DFT results

Task: estimate the DFT-LDA result for As substituting for S in Ag2MnGeS4 in I-4 (1 in 16).
Answer: M_tot per cell 1 Bohr magnetons and maximum local spin moment 4.521 Bohr magnetons

Task: estimate the r2SCAN meta-GGA result for a Be dopant on an Al site (Be_Al) (next to 3 C) in rhombohedral Al8C3N4 in #166 (1 in 24).
Answer: a 3.183 Å, c-axis length 55.65 Å, mean distance between the dopant and its 3 nearest neighbours 1.744 Å and change in cell volume per atom -1.369 %

Q: What does vdW-DF-cx give for tetragonal Ti2Pt in #139?
A: The density of states within about 0.2 eV of the Fermi energy is 0.604 states/eV per atom and the average vF is 4.640 10⁵ m/s.

Task: estimate the r²SCAN+D3(BJ) result for a sheet of ScBi2SbSe6 in Cm (2 layers).
Answer: harmonic average of the effective mass of holes over crystal directions 1.028 m_0